First-principles data

formula & system & theory & remark & result \\
\hline
non-crystalline In-Zn oxide of metal composition In:Zn = 1:3 & Zn atom (bonded to 4 O; 3.82 Å from the defect) at an O vacancy (charge 0; the missing O was bonded to 2 In and 2 Zn; nearest metals In at 1.5 Å, In at 2.0 Å, Zn at 2.5 Å, Zn at 2.9 Å and Zn at 3.0 Å) & HSE06 on r²SCAN geometries & such values missed their lab check; a learned potential made the glass; includes a lasting rearrangement of the glass & nuclear quadrupole coupling constant C_Q of ⁶⁷Zn 15.3 MHz \\
otherwise H-covered 4H-SiC(0001) & reaction H2O(g) → OH* + H* (dissociative adsorption) at two neighbouring top atoms (bare Si and bare Si), 0.98 nm² cell & r²SCAN+rVV10 & its electronic state is in doubt & zero-point energy correction to the reaction energy from the separated reactants to the product 0.06 eV \\